formula, space group, functional, result
Ca4Bi2O, I4/mmm, HSE06, calculated smallest valence-to-conduction band separation at the same k-point 1.77 eV; density 5.30 g/cm^3; formation energy ΔEcp relative to the most competing phases -62 meV per atom
Cs2AgBiI6 double perovskite, -, HSE06, calculated smallest valence-to-conduction band separation at the same k-point 2.39 eV